DFT results

Calculations on iron (110) bonded to tugarinovite-type molybdenum dioxide (100) with r2SCAN+rVV10 yield a work of separation W_sep of 2.49 J/m2, a Wad (capped at 2γ_metal) of 2.49 J/m2, a wetting angle θ of 97 deg and a vertical distance across the interface of 1.58 Å.